At the rev-vdW-DF2//r2SCAN+rVV10 level, the reaction Ti* + 4 iPrOH(g) → Ti vacancy holding 4 H + Ti(OiPr)4(g) at a top Ti atom (originally bonded to 5 O) on clean rutile TiO2(110) surface (1.15 nm² surface cell) (remark: r2SCAN+rVV10 missed its lab check on which materials etch; sensitive to the slab's thickness) shows a total reaction energy per atom removed of -1.03 eV.

According to HSE06 on r2SCAN geometries, an O atom (bonded to 3 Ga; 2.01 Å from the defect) at an O vacancy with two H 4.0 and 5.8 Å away (charge +2; as one H on metal and a hydroxyl; the missing O was bonded to 3 Ga; the metals nearest to the vacant site are Ga at 2.1 Å, Ga at 2.2 Å, Ga at 2.6 Å, Ga at 2.8 Å and Ga at 3.0 Å) in amorphous In-Ga-O with In:Ga = 1:5 (remark: such values missed their lab check; a learned potential made the glass; includes a lasting rearrangement of the glass) has a ¹⁷O quadrupolar coupling constant C_Q of 6.48 MHz.

According to r2SCAN+rVV10, a neutral Cd atom on Ga's site in clean (2×2)-reconstructed GaAs(111)B surface (1.66 nm² surface cell) (remark: this method missed its lab check) has a 6th-to-2nd-layer segregation energy, negative when segregation is favoured of -0.15 eV and a segregation energy from the sixth to the fourth atomic layer, negative if favourable of -0.09 eV.

According to r2SCAN+rVV10, the band of the bend of OH bonded to Si (mixed with the Si-O stretch of OH bonded to Si; motion of the slab's own bonds; one mode per cell) at the reacting site after the step O-Hf(C5H5)(NMe2)2* → O-HfH(C5H5)(NMe2)* + MeN=CH2 (earlier: HfCp(NMe2)3 binds at O-H and loses NMe2 as HNMe2) on hydroxylated (101) face of α-cristobalite SiO2 with 4.9 OH nm⁻² present as single silanols (cell area 1.6 nm²) (remark: such values missed their lab check in r2SCAN+rVV10; the product may have lower forms) has a harmonic vibrational frequency of 1000 1/cm.

According to r2SCAN+rVV10, Zn/Hf co-substituted wurtzite Al0.67Sc0.33N with cation-site fractions of 8.33% Zn and 8.33% Hf (0 GPa, one Al24Sc16Hf4Zn4N48 quasirandom supercell, spatially uniform +P to −P switching through P6_3/mmc) has a transition-state cell volume normalized per cation site of 22.93 Å³, a c/a ratio in the transition-state geometry of 1.269 and a theoretical bandgap (at the transition state) of 1.40 eV.

At the DD-RSH-CAM level, La on In's site in InAl3As4 in P-43m (an ordered alloy) (remark: less sure for a partly filled d or f shell; a charge may not be stable) shows an E(+1/0) - E_VBM of 0.09 eV and an E_CBM - E(+1/0) of 2.17 eV.

According to r2SCAN with half a core hole, an O atom (neighbours Ga at 1.91 Å (which has 5 O), Zn at 2.01 Å (5 O), Zn at 2.06 Å (4 O), Zn at 2.07 Å (4 O); 2.72 Å from the defect) at an O vacancy (charge 0; the missing O was bonded to 2 Ga and 1 Zn; nearest metals Ga at 1.5 Å, Ga at 1.6 Å, Zn at 2.3 Å, Zn at 3.3 Å and Ga at 3.6 Å) in amorphous Ga-Zn-O with Ga:Zn = 1:1 (broadening = 1 eV, energy calibrated to expt. ZnO peak) (remark: such values missed their lab check; a learned potential made the glass) has a rising-edge energy at 0.25 Mb in the O K-edge absorption spectrum of 531.64 eV, a center of gravity of the O K-edge absorption from 528 to 548 eV of 539.12 eV, an O K-edge XAS peak position (1st of 3 peaks) of 534.8 eV, a position of the 2nd of 3 oxygen K-edge absorption peaks of 537.9 eV and a position of the 3rd of 3 oxygen K-edge X-ray absorption peaks of 540.6 eV.

According to r2SCAN, Pd incorporated on the C sublattice (PdC) in Ti2AlC in P6_3/mmc, hexagonal has a Pd magnetic moment of 0 Bohr magnetons, a relaxation volume of 11.2 Å³, a shortest Pd-Ti interatomic distance of 2.38 Å and a shortest Pd-C interatomic distance of 2.40 Å.

At the rev-vdW-DF2 level, the reaction CH3CH(CH3)OH* → CH3C(CH3)OH* + H* on Ru(0001) precovered with 2.5 acac per nm² (1.59 nm² cell, acac: acetylacetonate) (remark: this method missed its lab check on clean surfaces' barriers; the barrier may be too high, as the path starts above the reactants' lowest state) shows a reaction barrier measured from the adsorbed reactant of 1.45 eV and an ETS − E(gas-phase reactant) of 0.58 eV.

At the r2SCAN on r2SCAN+rVV10 geometries level, a surface N atom (bonded to 2 H and Si, and to Ti of the adsorbate; donating an H bond to Cl, donating an H bond to N; level with the adsorbate-free surface's top heavy atom) beside the adsorbed product of the step Hf-N-H* + TiCl4 → Hf-N-TiCl3* + HCl (earlier: HfCl4 binds at N-H and loses Cl as HCl, then NH3 replaces the grafted group's Cl with NH2, releasing HCl (three times)) on β-Si3N4(0001) (6.0 NH2/nm², 6.0 NH/nm²) (adsorbed at an areal density of 0.67/nm²) (remark: the product may have lower forms) shows a ground-state q_Bader(N) of -1.68 e and a Bader charge on core-ionised N, counting the hole's positive charge of -1.49 e.

At the LAK on r2SCAN geometries level, an O atom (bonded to 2 In and 1 Ga; 2.96 Å from the defect) at an O vacancy (charge 0; the missing O was bonded to 3 In and 1 Zn; nearest metals In at 1.9 Å, Zn at 2.3 Å, In at 2.4 Å, In at 2.5 Å and Zn at 2.8 Å) in amorphous 2:1:3 indium-gallium-zinc oxide (remark: such values missed their lab check; a learned potential made the glass; it may ionize in a larger cell) shows a ¹⁷O quadrupolar coupling constant C_Q of 4.22 MHz.

At the r2SCAN level, interstitial O near the interface of ZrO2/SiO2 on Si(001) (2.4 Å into the amorphous SiO2 from interface 3, the second interface of SiO2 with ZrO2, bonded to 2 Si at charge 0, bonded to 2 Si at charge -2, Fermi level at the VBM of Si, against O2 molecules) (remark: one site in one model; the defect moves or rebonds away from this site; not checked against measurements) shows an E^f (q = 0) of 0.86 eV.

At the PBEsol on HSE06 geometries level, Mg on In's site next to interstitial F in bixbyite In2O3 in Ia-3 (charge -1, spin 1/2, on the In site with 6 O at a mean 2.18 Å, about C1 symmetry, nucleus: In with 6 O at 2.15 to 2.28 Å and 1 F at 2.16 Å, 2.18 Å from the atom with the most spin) (remark: a lower, rearranged state exists; the isotropic part lacks core polarization) shows an A_iso(¹¹⁵In) of -93.3 MHz and a ¹¹⁵In anisotropic HF coupling A_aniso (A∥ = A_iso + 2A_aniso) of -1.14 MHz.

At the r2SCAN ΔSCF level, the O atom (of those within 4 Å) whose 1s level changes most at an O vacancy (charge +2) in amorphous InGaZnO4 of low density (5.24 g/cm³) (remark: not checked against measurements; a learned potential made the glass; without the cell's charged background, about 0.2 eV higher per unit of positive charge; some sites aren't minima in HSE06; most sites include a lasting rearrangement of the glass) shows an average O 1s chemical shift from the mean oxygen binding energy in the defect-free film (35 sites) of 0.35 eV, an O 1s binding energy minus its mean over O atoms in the defect-free film, lowest of 35 sites of -1.04 eV, an O 1s core-level binding energy shift relative to the O average in the defect-free film (maximum over 35 sites) of 1.34 eV and a ΔBE(O 1s) vs. the defect-free film's O mean, avg. of the 3 sites bonded to 2 In + 1 Ga of 0.71 eV.

According to r2SCAN-D4/SMD//B3LYP-D4, the aqueous oxidation of the Ge-Si bond of Ge(OH)3-SiH3 (a cluster model of SiGe) by H2O2 with F⁻ (3 further explicit waters, etchant at 1 mol/L, its parts already together, multistep oxidation) (remark: this method missed its lab check) has a Gibbs free energy of the reactant complex relative to the separated reactants at 25 °C of 1.6 kJ mol⁻¹, an activation free energy from the separated reactants to the first transition state (Si–F bond formation) at 25 °C of 37.5 kJ mol⁻¹, a ΔG(IM1) vs. separated reactants (bond intact, 25 °C) of 13.6 kJ mol⁻¹, a Gibbs free energy of TS2 (Ge–Si bond cleavage) relative to the separated reactants at 25 °C of 26.3 kJ mol⁻¹, a G_IM2 − ΣG(isolated reactants) at 25 °C (bond-cleaved intermediate with the vacated site unoccupied) of -13.5 kJ mol⁻¹ and a Gibbs free energy change from the separate reactants to transition state 3 (forming the Si–O bond and transferring H) at 25 °C of -6.0 kJ mol⁻¹.

At the r2SCAN level, a Si vacancy with added H near the interface of pseudomorphic Si0.75Ge0.25 on Si(001) (at a depth of 3.4 Å in the Si0.75Ge0.25 from interface 1) (remark: one site in one model; not checked against measurements) shows a binding energy Eb referenced to an isolated H atom, positive for a bound state, with the defect charge unchanged at +1 of 3.04 eV, a binding energy Eb referenced to an isolated H atom, positive for a bound state, with the defect charge unchanged at -2 of 2.17 eV, a binding energy with respect to free atomic hydrogen for a mid-gap Fermi level in Si0.75Ge0.25 (positive means favourable) of 2.81 eV and a hydrogen binding energy referenced to the isolated atom in the n-type limit (Fermi energy at the CBM of Si0.75Ge0.25, positive if favorable) of 2.53 eV.

According to r2SCAN with a full core hole, an O atom (neighbours Ga at 1.84 Å (which has 4 O), Ga at 1.86 Å (4 O), Ga at 2.05 Å (5 O), In at 2.50 Å (7 O)) in amorphous 1:4:1 indium-gallium-zinc oxide (defect-free, melt-quenched sample 5, broadened by 1 eV, energy scale aligned to the experimental peak of ZnO) (remark: not checked against measurements; a learned potential made the glass) has a X-ray absorption cross-section σ at O K-edge peak 1 of 2 of 1.76 Mb and a maximum cross-section σ_max of O K-edge absorption peak 2 of 2 of 0.65 Mb.

According to r2SCAN+rVV10, a single Mn adatom on diamond(111) passivated by one H per top-layer C atom has a distance to the closest H atom at the transition state for the easiest surface hop of 2.89 Å, a zTS − z_top(clean) for the lowest-barrier hop of 2.72 Å, a Bader charge at the transition state of the lowest-barrier hop of 0.04 e and an adatom local spin magnetic moment, magnitude, by Hirshfeld analysis at the saddle of the minimum-barrier hop of 5.02 Bohr magnetons.

According to r2SCAN, an In atom (bonded to 5 O at 2.07 to 2.34 Å) in amorphous 1:3:6 indium-gallium-zinc oxide (non-defective cell, melt-quench realization 7) (remark: such values missed their lab check, which had only other elements; a learned potential made the glass) has a QCC C_Q for In-115 of 219 MHz and an EFG asymmetry parameter η of 0.39.

At the PBEsol level, the band of the antisymmetric Ga-N stretch of NH bonded to three Ga (11 modes per cell) on GaN(10-10), with one F on each top Ga and one H on each top N (cell area 1.0 nm²) (remark: not checked against measurements; less sure, as it couples to atoms that were held) shows an out-of-plane IR intensity per cell of 1.8 km/mol.

According to r2SCAN, an In atom (bonded to 4 O; 2.68 Å from the defect) at an O vacancy holding two H (charge 0; as two H on metals; the missing O was bonded to 3 In and 1 Zn; nearest metals Zn at 1.9 Å, In at 2.1 Å, In at 2.2 Å, In at 2.8 Å and In at 3.0 Å) in amorphous In-Zn-O with In:Zn = 1:1 (remark: not checked against measurements; a learned potential made the glass; with the core hole its sign may differ) has an initial-state indium 1s core-electron binding energy minus its mean value in the film without defects of -0.16 eV and a ΔEB(In 1s, initial state) with respect to the same site in the defect-free cell of -0.16 eV.

According to r2SCAN, an added Mo atom in a-GeSe (averaged over cells with only the lowest-energy site of each counted) (remark: not checked against measurements; a learned potential made the glass; an electronic state is unsure; inside a band) has an E(+6/+5) - E_VBM of -0.54 eV.

According to ωB97X-D3(BJ), the transition state of the gas-phase protolysis SiH(N(CH3)2)3 + HCOOH → Si(N(CH3)2)3(OCHO) + H2 (via the spin-singlet route) has a bond-breaking Si···H distance of 1.64 Å, a Mayer bond order of the scissile silicon–hydrogen bond of 0.54, a bond-breaking H···O distance of 1.10 Å, a Mayer bond order of the scissile hydrogen–oxygen bond of 0.62, an interatomic distance R(Si-O) of the incipient bond of 1.98 Å and a BO_Mayer(Si–O) of the forming bond of 0.59.

At the r2SCAN level, an added Ga atom in a-ZrB2 (largest-void insertion with ionic relaxation, mean of the per-site values) (remark: this method missed its lab check; a learned potential made the glass; single hops understate the barrier to diffusion) shows a lowest single-hop migration barrier of 1.68 eV and an insertion energy at the transition state of the easiest hop, with respect to bulk Ga of 2.38 eV.